Computed values

r2SCAN+SOC predicts that Ta5GaSi2 (Fmmm, #69) has a density of states within about 0.4 eV of the Fermi level of 0.231 states/eV per atom.
r2SCAN+D3(BJ) predicts that As substituting for S (next to 1 Mo and 2 Nb) in Nb2MoVS8 (Pmm2) (12.5% As) has a density of states within about 0.4 eV of the Fermi level of 0.419 states/eV per atom, a spin polarisation near the Fermi level of -19.83 %, a net spin moment of the cell of 1.966 μB and a largest spin moment on one atom of 1.287 μB.
r2SCAN+rVV10 gives the neutral Au vacancy in PtPd6Au2 (C2/m, #12) (36 atoms/cell) a density of states within about 0.4 eV of the Fermi level of 1.412 states/eV per atom.
DFT (PBEsol) predicts that a neutral In self-interstitial in Ca2RhIn3 (P6_3/mmc, #194) (36 atoms/cell) has a density of states within about 0.4 eV of the Fermi level of 0.441 states/eV per atom.
DFT (PBEsol) predicts that LiCu3AgZn4 (Imm2, #44) has a density of states within about 0.4 eV of the Fermi level of 0.267 states/eV per atom and an energy of mixing from LiAg4Zn4 and LiCu4Zn4 in the I4/mmm structure of 17.33 meV/atom.
HSE06 hybrid DFT predicts that Ti replacing Cr (6-fold site) in Nb3Cr3C (Fd-3m, #227) (site fraction 1/12) (remark: doubtful: the average over energy may be far from the value at the Fermi level itself, and can even change the other way) has a density of states within about 0.4 eV of the Fermi level of 0.406 states/eV per atom.
DFT (PBEsol) predicts that CeCo3B2 (P6/mmm) has a density of states within about 0.4 eV of the Fermi level of 0.765 states/eV per atom.
AM05 gives Pb replacing Sn in Ag5Sn (R32, #155) (25% Pb substitution) a density of states within about 0.4 eV of the Fermi level of 0.274 states/eV per atom.
DFT (PBEsol) gives substitutional Hf in Co (cobalt) (Fm-3m, #225) (site fraction 1/27) a density of states within about 0.4 eV of the Fermi level of 1.142 states/eV per atom, a spin polarisation near the Fermi level of -59.11 %, a net spin moment of the cell of 39.29 μB and a largest spin moment on one atom of 1.673 μB.
HSE12 gives Mg4RhCu3 (P4/mmm, #123) a density of states within about 0.4 eV of the Fermi level of 0.317 states/eV per atom.
DFT-LDA gives AuBiOS (Cmme, #67) a density of states within about 0.4 eV of the Fermi level of 0.058 states/eV per atom.
r2SCAN meta-GGA gives a neutral Zn-on-Cu antisite defect (6-fold site) in Cu5ZnO8 (F-43m, #216) (28 atoms/cell) a density of states within about 0.4 eV of the Fermi level of 0.353 states/eV per atom, a spin polarisation near the Fermi level of 59.65 %, a net spin moment of the cell of 11.01 μB and a largest spin moment on one atom of 0.970 μB.
rev-vdW-DF2 gives Mo replacing Hf (12-fold site) in Hf5Te4 (I4/m, #87) (10% Mo substitution) a density of states within about 0.4 eV of the Fermi level of 0.501 states/eV per atom.
r2SCAN+D3(BJ) gives substitutional Zr (14-fold site) in omega-titanium (site fraction 1/36) a density of states within about 0.4 eV of the Fermi level of 1.013 states/eV per atom.
DFT (PBEsol) predicts that the neutral Nb vacancy (next to 8 Nb) in Nb3V (Fm-3m, #225) (32 atoms/cell) has a density of states within about 0.4 eV of the Fermi level of 1.301 states/eV per atom.
HSE06 hybrid DFT predicts that Ir3Cu (P4/mmm) has a density of states within about 0.4 eV of the Fermi level of 0.541 states/eV per atom, a shear modulus (Hill average) of 166.6 GPa, a Young's modulus (Hill average) of 421.3 GPa, an elastic constant C11 of 598.0 GPa, an elastic constant C12 of 146.0 GPa and an elastic constant C13 of 218.5 GPa.